Calculated properties

r2SCAN+D3(BJ) predicts that 36H-SiC (-2.25% biaxial strain in the (0001) plane, other dimensions held) has an electron effective mass of 0.52 m_0. Measurements on unstrained SiC (α, wurtzite, P63mc) find an electron mass of 0.6 m_e.
PBEsol+U predicts that LaCuOSe (P4/nmm) has an electron effective mass of 0.55 m_0.
PBEsol gives HgMg4S5 (I-4) an electron effective mass of 0.26 m_0.
r2SCAN predicts that CsRbO2 (C2) (C2 order with 62% unlike pairs) has an electron effective mass of 1.09 m_0.
MGGAC predicts that CaSnC2O6 (R-3) (+3% biaxial strain in the (0001) plane, other dimensions held) (remark: doubtful) has an electron effective mass of 1.30 m_0.
TM gives MgSb4O8 (P-1) an electron effective mass of 1.18 m_0.
PBEsol gives BaAl2Ga2O7 (P6_3/m) (at 4.5 GPa) an electron effective mass of 0.37 m_0.
HSE06 predicts that brannerite-type ZnV2O6 (+2% uniaxial strain along [001], other dimensions held) has an electron effective mass of 1.59 m_0.
HSE06 predicts that MgAg2SnS4 (P-42m) has an electron effective mass of 0.22 m_0.
MN12-SX gives Al6Si5 (R-3c) (+1% uniaxial strain along [0001]) an electron effective mass of 0.64 m_0.
r2SCAN predicts that Ta4Ir5P5 (I-4) (at 4 GPa) (remark: doubtful) has an electron effective mass of 0.38 m_0.
PBEsol predicts that Ba2SrTi3O9 (Pm) has an electron effective mass of 0.64 m_0.
PBEsol predicts that Al2GeSe (I-42d) (-2.4% biaxial strain in the (001) plane) has an electron effective mass of 0.32 m_0.
TASK predicts that Be2CuAlTe4 (I-42m) has an electron effective mass of 0.41 m_0.
LDA gives C4H6 (C2/m) (-1.5% biaxial strain in the (001) plane) an electron effective mass of 0.87 m_0.
r2SCAN+D3(BJ) gives C2H4N2Se2 (P2_1/c) an electron effective mass of 1.12 m_0.